First-principles data

According to AM05, a neutral Li vacancy (10-fold site) in Li6O2ClBr [P4/mmm] (30-atom cell) has a calculated width of the largest electronic gap close to EF of 4.688 eV and a calculated ε(lowest unoccupied) − ε(highest occupied) of 0.000 eV.